Simulation summary

With PBEsol, we obtain for O substituting for H (OH) in cubic potassium hexahydridosilicate (substituted fraction x = 1/24) a calculated widest gap near the Fermi level of 2.116 eV and a calculated gap between filled and empty levels of 0.000 eV. Calculations on a neutral La-site vacancy (VLa) (next to 3 Au and 10 Zn) in La2PtAuZn4 (Amm2, no. 38) (32-site supercell, all Δμ = 0 relative to the elemental phases) with r²SCAN yield a formation energy of 2.60 eV. Calculations on Cd5RuTe6 (P1) (close pair) with HSE06 yield a calculated widest gap near the Fermi level of 0.330 eV and a calculated gap between filled and empty levels of 0.330 eV. Calculations on Sc substituting for Mg (ScMg) in NaMgSb (P4/nmm, no. 129) (substituted fraction x = 1/8) with r²SCAN (remark: doubtful: the moment doesn't fit the electron count, so bands are partly filled on this k-mesh) yield a calculated widest gap near the Fermi level of 1.266 eV and a calculated gap between filled and empty levels of 0.000 eV. With r²SCAN, we obtain for the CaNi2Ga2(100) surface (I4/mmm, no. 139) (8.1 Å thick film) a density of states within about 0.2 eV of the Fermi level of 0.558 states/eV per atom. Calculations on a neutral Ru vacancy (next to 1 Co, 5 Ru, 4 Ta and 4 Ti) in Ti3TaRu3Co (P4mm) (32-atom cell, from the pure elements) with MACE-MPA-0 (machine-learned potential) yield a formation energy of 2.53 eV. With r²SCAN, we obtain for Ca substituting for Zn (CaZn) in Ba2ZnTe2F2 (P-4m2, no. 115) (substituted fraction x = 1/4) a lattice constant a of 4.457 Å, a lattice constant c of 9.859 Å, a mean distance from the doped site to its 4 nearest neighbours of 2.972 Å and a change in volume per atom of 4.281 %. With HISS, we obtain for the W7Cr6(10-11) surface (R-3m, no. 166) (12.4 Å thick film) (remark: doubtful: it includes the strain energy of another functional's geometry) a surface energy of 3.56 J/m2.